r²SCAN+rVV10 gives BaAgZnBi2 (space group I-4m2) an electron occupation of the 6s subshell per bismuth atom of 1.9, a band center ε_6s − E_F of occupied Bi states of -11.06 eV, an electron occupation of the 6p subshell per bismuth atom of 4.3 and a band center ε_6p − E_F of occupied Bi states of -2.51 eV.

r2SCAN predicts that Sc3Sb2Se (space group Immm) has an electron occupation of the 4p subshell per selenium atom of 4.8 and a band center ε_4p − E_F of occupied Se states of -4.82 eV.